Computed values

According to r2SCAN meta-GGA, a (101)-oriented surface of tetragonal AgCuGa<sub>4</sub> [#123] (13.7 Å film) (remark: doubtful: the cells may differ in a second way, such as a distortion that only some of them made, so their differences needn't come from the stated change) has a surface energy γ of 0.84 J/m^2.